LuBiTeO$_6$ in P$\bar{3}$1c, No. 163 by PBE -> theoretical density 7.71 g/cm^3, energy relative to the most stable decomposition products 41 meV per atom, cohesive energy (E$_{coh}$) 4.85 eV/atom
LiZnPS$_4$ in P$\bar{4}$2$_1$m, No. 113 by r²SCAN+rVV10 -> theoretical density 2.64 g/cm^3, energy relative to the most stable decomposition products 23 meV per atom, cohesive energy (E$_{coh}$) 3.50 eV/atom
CaIrIn intermetallic in Pnma, No. 62 by r2SCAN -> net magnetization 0.00 μ_B/atom
Cs7Fe4As4Cl5 in P4/mmm by r2SCAN -> maximum local moment m$_{max}$ 2.92 Bohr magnetons, μ$_{0M}$ 0.00 T, absolute spin polarisation at the Fermi level 0.0 %, FM stabilisation energy against the most favourable competing order -368 meV per magnetic atom
La$_4$IrBr$_5$ (lanthanum iridium bromide) in C2/m, No. 12 by r²SCAN+rVV10 (remark: the magnetic order is undecided) -> net magnetization 0.13 μ_B/atom
KAgF2 in R-3m by r2SCAN -> theoretical density 4.64 g/cm^3, cohesive energy (E$_{coh}$) 3.39 eV/atom
HgTi$_4$TaF$_4$ (mercury titanium tantalum fluoride) in R3m, No. 160, compare: mixture by LDA -> V$_{LDA}$ 14.38 Å3/atom, LDA formation energy -1.900 eV/atom
Hg$_2$OI in C2/c, No. 15 by r2SCAN -> VB-edge O(p) orbital fraction 18 %